DFT-r2SCAN predicts that the palladium gold germanide PdAuGe2 (space group P-3m1) has a palladium 4d density of states at the Fermi energy per eV per palladium atom of 0.17, a gold 5d density of states at the Fermi energy per eV per gold atom of 0.090, a germanium 4s density of states at the Fermi energy per eV per germanium atom of 0.069 and a germanium 4p density of states at the Fermi energy per eV per germanium atom of 0.34.
r2SCAN+rVV10 gives BaFeC (space group P4/nmm) a barium 5d density of states at the Fermi energy per eV per barium atom of 0.86, an iron 3d density of states at the Fermi energy per eV per iron atom of 0.70 and a carbon 2p density of states at the Fermi energy per eV per carbon atom of 0.11.
DFT-r2SCAN gives intermetallic Y2RhPt3Ga4 (space group P-4m2) an yttrium 4d density of states at the Fermi energy per eV per yttrium atom of 0.94, a rhodium 4d density of states at the Fermi energy per eV per rhodium atom of 0.42, a platinum 5d density of states at the Fermi energy per eV per platinum atom of 0.29, a gallium 4s density of states at the Fermi energy per eV per gallium atom of 0.061 and a gallium 4p density of states at the Fermi energy per eV per gallium atom of 0.55.
DFT-r2SCAN predicts that V4GeSiC2 (space group P-6m2) has a vanadium 3d density of states at the Fermi energy per eV per vanadium atom of 0.99, a germanium 4s density of states at the Fermi energy per eV per germanium atom of 0.052, a germanium 4p density of states at the Fermi energy per eV per germanium atom of 0.17, a silicon 3p density of states at the Fermi energy per eV per silicon atom of 0.18 and a carbon 2p density of states at the Fermi energy per eV per carbon atom of 0.060.
DFT-r2SCAN predicts that the yttrium platinum germanide YPt6Ge (space group P4/mmm) has an yttrium 4d density of states at the Fermi energy per eV per yttrium atom of 0.086, a platinum 5d density of states at the Fermi energy per eV per platinum atom of 0.55, a germanium 4s density of states at the Fermi energy per eV per germanium atom of 0.015 and a germanium 4p density of states at the Fermi energy per eV per germanium atom of 0.085.
DFT-r2SCAN gives intermetallic Ti4NbPd3 (space group P4/mmm) a titanium 3d density of states at the Fermi energy per eV per titanium atom of 0.97, a niobium 4d density of states at the Fermi energy per eV per niobium atom of 0.83 and a palladium 4d density of states at the Fermi energy per eV per palladium atom of 0.20.
DFT-r2SCAN predicts that the sodium manganese vanadium selenide Na3MnV2Se6 (space group C2/m) has a manganese 3d density of states at the Fermi energy per eV per manganese atom of 0.20, a vanadium 3d density of states at the Fermi energy per eV per vanadium atom of 0.82 and a selenium 4p density of states at the Fermi energy per eV per selenium atom of 0.21.
DFT-r2SCAN predicts that Sc4MgC2S (space group P-6m2) has a scandium 3d density of states at the Fermi energy per eV per scandium atom of 0.41, a carbon 2p density of states at the Fermi energy per eV per carbon atom of 0.041 and a sulfur 3p density of states at the Fermi energy per eV per sulfur atom of 0.019.
DFT-r2SCAN predicts that intermetallic Hf5TiIn6 (space group Immm) has a hafnium 5d density of states at the Fermi energy per eV per hafnium atom of 0.85, a titanium 3d density of states at the Fermi energy per eV per titanium atom of 1.22, an indium 5s density of states at the Fermi energy per eV per indium atom of 0.019 and an indium 5p density of states at the Fermi energy per eV per indium atom of 0.18.
DFT-r2SCAN gives Nb2MnRu (space group P4/mmm) a niobium 4d density of states at the Fermi energy per eV per niobium atom of 0.61, a manganese 3d density of states at the Fermi energy per eV per manganese atom of 0.32 and a ruthenium 4d density of states at the Fermi energy per eV per ruthenium atom of 0.47.
DFT-r2SCAN gives RhGa2Al6 (space group P-62m) a rhodium 4d density of states at the Fermi energy per eV per rhodium atom of 0.16, a gallium 4s density of states at the Fermi energy per eV per gallium atom of 0.020, a gallium 4p density of states at the Fermi energy per eV per gallium atom of 0.21 and an aluminum 3p density of states at the Fermi energy per eV per aluminum atom of 0.16.
r2SCAN+rVV10 predicts that Bi2AuSe2 (space group P21/m) has a bismuth 6s density of states at the Fermi energy per eV per bismuth atom of 0.005, a bismuth 6p density of states at the Fermi energy per eV per bismuth atom of 0.30, a gold 5d density of states at the Fermi energy per eV per gold atom of 0.085 and a selenium 4p density of states at the Fermi energy per eV per selenium atom of 0.086.
DFT-r2SCAN predicts that intermetallic ZrRhPtIn (space group F-43m) has a zirconium 4d density of states at the Fermi energy per eV per zirconium atom of 0.55, a rhodium 4d density of states at the Fermi energy per eV per rhodium atom of 0.73, a platinum 5d density of states at the Fermi energy per eV per platinum atom of 0.37, an indium 5s density of states at the Fermi energy per eV per indium atom of 0.057 and an indium 5p density of states at the Fermi energy per eV per indium atom of 0.33.
DFT-r2SCAN predicts that the lanthanum gallium telluride La5Ga2Te (space group I4/mcm) has a lanthanum 5d density of states at the Fermi energy per eV per lanthanum atom of 1.08, a lanthanum 4f density of states at the Fermi energy per eV per lanthanum atom of 0.11, a gallium 4s density of states at the Fermi energy per eV per gallium atom of 0.020, a gallium 4p density of states at the Fermi energy per eV per gallium atom of 0.28, a tellurium 5s density of states at the Fermi energy per eV per tellurium atom of 0.012 and a tellurium 5p density of states at the Fermi energy per eV per tellurium atom of 0.078.
DFT-r2SCAN predicts that Hf4InSn (space group Cmmm) has a hafnium 5d density of states at the Fermi energy per eV per hafnium atom of 0.88, an indium 5s density of states at the Fermi energy per eV per indium atom of 0.10, an indium 5p density of states at the Fermi energy per eV per indium atom of 0.34, a tin 5s density of states at the Fermi energy per eV per tin atom of 0.070 and a tin 5p density of states at the Fermi energy per eV per tin atom of 0.16.
DFT-r2SCAN gives intermetallic Sr2Cu3GaAl4 (space group P-4m2) a strontium 4d density of states at the Fermi energy per eV per strontium atom of 0.54, a copper 3d density of states at the Fermi energy per eV per copper atom of 0.099, a gallium 4s density of states at the Fermi energy per eV per gallium atom of 0.042, a gallium 4p density of states at the Fermi energy per eV per gallium atom of 0.26 and an aluminum 3p density of states at the Fermi energy per eV per aluminum atom of 0.49.